Co7Pd2 (space group P-62m) by r²SCAN (remark: without LO-TO splitting) → ω_max(Γ) 289 cm-1